First-principles data

Formula	Case	Method	Remark	Result
amorphous In-Zn oxide (In:Zn = 1:3)	O atom (bonded to 1 In and 3 Zn; 2.66 Å from the defect) at an O vacancy holding one H (charge -1; as H on metal; the missing O was bonded to 1 In and 3 Zn; nearest metals Zn at 1.5 Å, Zn at 1.7 Å, Zn at 1.8 Å, Zn at 2.6 Å and Zn at 2.9 Å)	HSE06 on r²SCAN geometries	such values missed their lab check; a learned potential made the glass; metals trap two of the electrons, and in HSE06 such forms are almost never as stable as charge +1	¹⁷O QCC (C_Q) -2.63 MHz
non-crystalline InGaZnO$_{4}$ formed by cooling at 3 kelvin per picosecond	O atom (bonded to 2 In and 2 Zn; 3.53 Å from the defect) at an O vacancy holding two H (charge +2; as one H on metal and a hydroxyl; the missing O was bonded to 1 In, 1 Ga and 1 Zn; nearest metals In at 2.0 Å, Ga at 2.0 Å, Zn at 2.5 Å, Zn at 2.9 Å and Ga at 2.9 Å)	r2SCAN	such values missed their lab check; a learned potential made the glass	¹⁷O QCC (C_Q) 2.54 MHz; asymmetry η$_{Q}$ of the quadrupole coupling tensor 0.41
amorphous InGaZnO_x (In/Ga/Zn molar ratio 1/3/6)	O atom (bonded to 2 Ga and 1 Zn at 1.81 to 1.97 Å), melt-quench model no. 1, without defects	r²SCAN with semicore states	such values missed their lab check; a learned potential made the glass	¹⁷O QCC (C_Q) 5.82 MHz
amorphous InGaZnO_x (In/Ga/Zn molar ratio 2/2/1)	O atom (bonded to 2 Ga and 1 Zn; 3.15 Å from the defect) at interstitial H (charge -1; as a hydroxyl; nearest metals In at 2.5 Å, Zn at 2.5 Å, In at 2.9 Å, Zn at 3.0 Å and In at 3.2 Å)	LAK on r²SCAN geometries	such values missed their lab check; a learned potential made the glass; metals trap two of the electrons, and in HSE06 such forms are almost never as stable as charge +1; includes a lasting rearrangement of the glass	¹⁷O QCC (C_Q) 4.68 MHz
amorphous oxide of In and Ga in the atomic ratio 1:2	O atom (bonded to 3 Ga at 1.85 to 1.92 Å), melt-quench model no. 2, without defects	r2SCAN	such values missed their lab check; a learned potential made the glass	¹⁷O QCC (C_Q) 5.67 MHz; asymmetry η$_{Q}$ of the quadrupole coupling tensor 0.35
amorphous In-Ga-Zn oxide (In:Ga:Zn = 1:3:2)	O atom (bonded to 2 Ga and 1 Zn; 2.94 Å from the defect) at an O vacancy (charge 0; the missing O was bonded to 3 Ga; nearest metals Ga at 1.4 Å, Ga at 1.7 Å, Ga at 2.1 Å, Ga at 3.5 Å and Ga at 3.5 Å)	r2SCAN	such values missed their lab check; a learned potential made the glass	¹⁷O QCC (C_Q) 4.96 MHz; asymmetry η$_{Q}$ of the quadrupole coupling tensor 0.36
amorphous In-Ga-Zn oxide (In:Ga:Zn = 2:3:1)	O atom (bonded to 3 Ga; 2.77 Å from the defect) at an O vacancy (charge 0; the missing O was bonded to 1 In and 2 Ga; nearest metals Ga at 1.5 Å, Ga at 1.5 Å, In at 2.3 Å, Ga at 2.7 Å and Ga at 3.5 Å)	LAK on r²SCAN geometries	such values missed their lab check; a learned potential made the glass	¹⁷O QCC (C_Q) 4.91 MHz
amorphous form of Ga$_{2}$O$_{3}$	O atom (bonded to 3 Ga at 1.85 to 1.92 Å) (the higher in coupling of 2 such), melt-quench model no. 4, without defects	HSE06 on r²SCAN geometries	such values missed their lab check; a learned potential made the glass	¹⁷O QCC (C_Q) 6.54 MHz